DFT results

We ran DFT (r2SCAN) on Nb$_{5}$Ge$_{3}$C (space group No. 193) and found that its theoretical band gap is 0.00 eV.
We ran DFT (r2SCAN) on ZrMnFe (space group No. 38) and found that its theoretical band gap is 0.00 eV.
When Cd$_{2}$ZnTe$_{3}$ (space group No. 9) is calculated with G0W0 with spin-orbit coupling, the theoretical band gap is 1.72 eV.
We ran hybrid DFT (HSE06) on CaVOS$_{2}$ (space group No. 12) and found that its theoretical band gap is 0.00 eV.